Simulation summary

| formula | case | theory | remark | work-function modification Δϕ due to the coating [eV] |
|---|---|---|---|---|
| clean Rh(111) | ordered monolayer of the thiol C12H23F3S (R-SH → RS* + ½ H2, R = 12,12,12-trifluorododecyl), 4.02 molecules per square nanometre, with 1 in the computational cell | optB88-vdW on rev-vdW-DF2 geometries | this kind of calculation missed its lab check; such changes were mostly too negative; noisy by about 0.05 eV | -0.37 |